Simulation summary

monolayer WSe2 on Y(0001) by r2SCAN+rVV10 → W<sub>ad</sub> (unrelaxed) 1.92 J m-2, interlayer spacing at the contact 2.42 Å, contact work function 3.34 eV, change in vacuum level upon adsorption of the 2D material 1.08 eV
monolayer MoSSe (Se side down) on Au(111) by r2SCAN+rVV10 → W<sub>ad</sub> (unrelaxed) 0.620 J m-2, interlayer spacing at the contact 2.98 Å, contact work function 5.34 eV, change in vacuum level upon adsorption of the 2D material -0.0362 eV
monolayer SnS2 on Ni(111) by r2SCAN+rVV10 (remark: the sheet didn't stay whole) → W<sub>ad</sub> (unrelaxed) 3.01 J m-2, interlayer spacing at the contact 1.73 Å, contact work function 5.00 eV, change in vacuum level upon adsorption of the 2D material 0.216 eV
1L-MoSi<sub>2</sub>N<sub>4</sub>/Ta (100) interface by r2SCAN+rVV10 (remark: the sheet didn't stay whole) → W<sub>ad</sub> (unrelaxed) 0.891 J m-2, interlayer spacing at the contact 2.51 Å, contact work function 3.93 eV, change in vacuum level upon adsorption of the 2D material -0.489 eV
1L-MoSi<sub>2</sub>N<sub>4</sub>/VS<sub>2</sub> interface by r2SCAN+rVV10 → W<sub>ad</sub> (unrelaxed) 0.314 J m-2, interlayer spacing at the contact 3.27 Å, contact work function 5.77 eV, change in vacuum level upon adsorption of the 2D material -0.366 eV
1L-phosphorene/NiAl (110) interface by r2SCAN+rVV10 → W<sub>ad</sub> (unrelaxed) 1.45 J m-2, interlayer spacing at the contact 2.28 Å, contact work function 4.88 eV, change in vacuum level upon adsorption of the 2D material -0.270 eV
1L-BiOI/HfTe<sub>2</sub> interface by r2SCAN+rVV10 → W<sub>ad</sub> (unrelaxed) 0.215 J m-2, interlayer spacing at the contact 3.70 Å, contact work function 4.87 eV, change in vacuum level upon adsorption of the 2D material -0.0641 eV
1L-MoSSe (Se side down)/PdTe<sub>2</sub> interface by r2SCAN+rVV10 → W<sub>ad</sub> (unrelaxed) 0.290 J m-2, interlayer spacing at the contact 3.49 Å, contact work function 4.80 eV, change in vacuum level upon adsorption of the 2D material 0.660 eV
monolayer InSe on Mo(111) by r2SCAN+rVV10 (remark: the sheet didn't stay whole) → W<sub>ad</sub> (unrelaxed) 4.28 J m-2, interlayer spacing at the contact 1.29 Å, contact work function 4.12 eV, change in vacuum level upon adsorption of the 2D material 1.10 eV
1L-Bi<sub>2</sub>Te<sub>3</sub>/VSe<sub>2</sub> interface by r2SCAN+rVV10 → W<sub>ad</sub> (unrelaxed) 0.271 J m-2, interlayer spacing at the contact 3.44 Å, contact work function 5.23 eV, change in vacuum level upon adsorption of the 2D material -0.218 eV
1L-GaTe/HfSiS interface by r2SCAN+rVV10 → W<sub>ad</sub> (unrelaxed) 0.290 J m-2, interlayer spacing at the contact 3.30 Å, contact work function 4.72 eV, change in vacuum level upon adsorption of the 2D material -0.103 eV
1L-SnSe<sub>2</sub>/Cu (110) interface by r2SCAN+rVV10 (remark: the sheet didn't stay whole) → W<sub>ad</sub> (unrelaxed) 3.52 J m-2, interlayer spacing at the contact 1.56 Å, contact work function 4.50 eV, change in vacuum level upon adsorption of the 2D material 0.844 eV
1L-SnS<sub>2</sub>/Zn (0001) interface by r2SCAN+rVV10 → W<sub>ad</sub> (unrelaxed) 0.481 J m-2, interlayer spacing at the contact 2.91 Å, contact work function 4.45 eV, change in vacuum level upon adsorption of the 2D material 0.631 eV
1L-GeS/Bi (0001) interface by r2SCAN+rVV10 → W<sub>ad</sub> (unrelaxed) 0.349 J m-2, interlayer spacing at the contact 3.09 Å, contact work function 4.15 eV, change in vacuum level upon adsorption of the 2D material 0.166 eV
1L-MoTe<sub>2</sub>/HfTe<sub>2</sub> interface by r2SCAN+rVV10 → W<sub>ad</sub> (unrelaxed) 0.264 J m-2, interlayer spacing at the contact 3.76 Å, contact work function 4.88 eV, change in vacuum level upon adsorption of the 2D material -0.0978 eV
monolayer ZrNCl on Co(10-10) by r2SCAN+rVV10 → W<sub>ad</sub> (unrelaxed) 0.439 J m-2, interlayer spacing at the contact 2.69 Å, contact work function 4.84 eV, change in vacuum level upon adsorption of the 2D material -0.142 eV